| Crystal | Space group | System | Functional | Remark | Surface energy per unit area [J/m2] | observed |
|---|---|---|---|---|---|---|
| PdNiSi2 | Pmn21 | (100) surface, 11.9 Å film | PET-OMat-S (machine-learned potential) | - | 1.35 | - |
| layered lithium cobalt dioxide(11-20) surface | R-3m | 7.1 Å film | GGA-PBE | - | 2.11 | - |
| hcp Pd | P6$_{3}$/mmc, hexagonal | (0001) surface, 13.9 Å film | GGA-PBEsol | doubtful: it includes the strain energy of another functional's geometry | 1.62 | Pd (fcc, Fm-3m): mean surface energy = 2.1 J/m² |
| O$_{4}$ScTa | C2/c, monoclinic | (0 1 0) surface, 5.4 Å film | r²SCAN | - | 1.26 | - |
| AlCo$_{2}$Pt | Pmmm, orthorhombic | (1 1 0) surface, 4.3 Å film | GGA-PBEsol | - | 1.78 | - |
| HfSi$_{4}$Ti | Amm2, orthorhombic | (0 1 0) surface, 3.6 Å film | GGA-PBE | - | 1.94 | - |
| rock-salt HfN | Fm$\bar{3}$m, cubic | (0 0 1) surface, 6.7 Å film | GGA-PBEsol | - | 1.70 | - |
| Ge$_{2}$Si$_{2}$TiZr | F222, orthorhombic | (1 1 0) surface, 8.8 Å film | GGA-PBEsol | doubtful: it includes the strain energy of another functional's geometry | 2.02 | - |
| hcp Ru | P63/mmc | (0001) surface, 6.4 Å film | r²SCAN | doubtful: it includes the strain energy of another functional's geometry | 2.70 | - |
| Mo$_{3}$Ni | Pm$\bar{3}$m, cubic | (1 1 1) surface, 4.4 Å film | SevenNet-0 (machine-learned potential) | - | 2.04 | - |
| α-GaLiO$_{2}$ | - | (11$\bar{2}$0) surface, 8.7 Å film | WC | doubtful: it includes the strain energy of another functional's geometry | 1.82 | - |
| bcc Fe | - | (1 1 0) surface, 22.0 Å film | MACE-MPA-0 (machine-learned potential) | - | 2.33 | Fe (bcc, Im-3m): mean surface energy = 2.1 J/m² |
| rutile O$_{2}$V | - | (0 0 1) surface, 4.2 Å film | r²SCAN | doubtful: it includes the strain energy of another functional's geometry | 1.80 | - |
| NbNi2Al | Fm-3m | (110) surface, 8.4 Å film | r²SCAN | - | 2.11 | - |
| fcc Co | - | (1 1 0) surface, 8.6 Å film | SevenNet-0 (machine-learned potential) | - | 2.25 | Co (Fm-3m): mean surface energy = 2.282 J/m² (high temperature, near melting point) |
| AlInP$_{2}$ | R3m, rhombohedral | (11$\bar{2}$0) surface, 9.9 Å film | GGA-PBE | doubtful: it includes the strain energy of another functional's geometry | 0.69 | - |
| CGeSiSn | P3m1, trigonal | (11$\bar{2}$0) surface, 5.6 Å film | GGA-PBEsol | - | 1.07 | - |
| BeS$_{3}$SeZn$_{3}$ | P3m1, trigonal | (11$\bar{2}$0) surface, 3.7 Å film | PET-OMat-S (machine-learned potential) | - | 0.21 | - |
| CdClS$_{2}$Sb | Pnma, orthorhombic | (0 0 1) surface, 12.8 Å film | MS2 | doubtful: it includes the strain energy of another functional's geometry | 0.28 | - |
| HfO$_{4}$Ti | P2$_{1}$/m, monoclinic | (0 1 0) surface, 3.6 Å film | SCAN | doubtful: it includes the strain energy of another functional's geometry | 0.66 | - |
| monoclinic ClKO$_{3}$ | P2$_{1}$/m, monoclinic | (0 1 0) surface, 5.6 Å film | MACE-MPA-0 (machine-learned potential) | - | 0.27 | - |
| trigonal Te | - | (10$\bar{1}$1) surface, 11.6 Å film | GGA-PBEsol | - | 0.36 | - |
| TaW$_{2}$ | Fmmm, orthorhombic | (0 0 1) surface, 13.5 Å film | LDA | doubtful: it includes the strain energy of another functional's geometry | 3.59 | - |
| hexagonal La$_{2}$O$_{3}$ | - | (0001) surface, 12.1 Å film | WC | doubtful: it includes the strain energy of another functional's geometry | 0.86 | - |
| MnP$_{2}$Ru | Pmc2$_{1}$, orthorhombic | (0 1 0) surface, 12.2 Å film | r2SCAN+rVV10 | doubtful: it includes the strain energy of another functional's geometry | 2.68 | - |
| Cd$_{2}$Th | P6/mmm, hexagonal | (11$\bar{2}$0) surface, 10.0 Å film | PET-MAD-S 1.6 (machine-learned potential) | - | 1.14 | - |
| AsNbPTa | Imm2, orthorhombic | (0 1 0) surface, 8.5 Å film | GGA-PBEsol | - | 2.84 | - |
| AlNi | C2/m, monoclinic | (1 0 0) surface, 21.4 Å film | GGA-PBEsol | - | 2.13 | - |
| MnSn2 | I4/mcm | (101) surface, 6.2 Å film | CHGNet 0.3.0 (machine-learned potential) | - | 0.46 | - |
| CMoTi | I$\bar{4}$m2, tetragonal | (1 0 0) surface, 6.4 Å film | PET-OMAD-S (machine-learned potential) | - | 2.24 | - |
| BInP$_{2}$ | R3m, rhombohedral | (11$\bar{2}$0) surface, 3.6 Å film | r²SCAN | - | 0.18 | - |
| MgAgAs-type AuPbY | - | (1 1 0) surface, 14.3 Å film | GGA-PBEsol | - | 1.22 | - |